First-principles data

A Se atom occupying an O lattice site in baddeleyite-type hafnium oxide (oxygen site having 3 hafnium neighbours, mean distance 2.08 Å, excess of spin-up over spin-down worth 0 μB at charge +6 and 1 μB at charge +5, charge +5 relaxed to a metastable form) was studied in DD-r2SCAN (remark: it has rearranged away from the named sites; one charge is never the lowest (negative U); an unsure charge correction; such values missed their lab check), where its vertical emission energy if radiative (electron capture at charge +6) equals 2.82 eV.